Formula, Symmetry, Functional, Remark, net spin moment [Bohr magnetons per atom]
HgHf3Te2, P4/mmm, r²SCAN+rVV10, -, 0.00
NbSiSb, P4/nmm, r²SCAN+rVV10, -, 0.00
DyRh3B2, #191, DFT (r2SCAN), 4f moments left out, 0.00
ZrMoRu2P2, P21/m, DFT (r2SCAN), the magnetic order is undecided, 0.06